Q: What does DFT (PBE) give for O8PbRu3 (space group C2/m) (-1% uniaxial strain along [001])?
A: The N(E) within ~0.4 eV of EF is 0.625 states/eV per atom, the strain energy Es is 0.320 meV atom⁻¹ and the uniaxial stress (tension positive) is -0.933 GPa.

Task: estimate the DFT (PBE) result for Pd7PtSi4 (space group Pmm2).
Answer: N(E) within ~0.4 eV of EF 0.402 states/eV per atom